Calculated properties

Crystal  Symmetry  Functional  Enthalpy of formation [eV per atom]
CsBrCl  I4/mmm  r²SCAN+rVV10  -1.57
Y3Ni7P4  C2/m  r2SCAN  -0.93
In2MoTeO8  Cmmm  r2SCAN  -1.67
Cs3Sn2GeBr9  P-3m1  r²SCAN+rVV10  -1.31